Computed values

| formula | symmetry | theory | result |
|---|---|---|---|
| ordered Br$_{0.5}$Cl$_{0.5}$O$_2$ | #4 | r2SCAN+D4 | volume 18 Å³ per atom |
| zinc beryllium selenide (ZnBe$_3$Se$_4$) | #215 | DD-r2SCANH with spin-orbit coupling | excess of the least direct gap over the band gap by DD-r2SCANH 0.00 eV |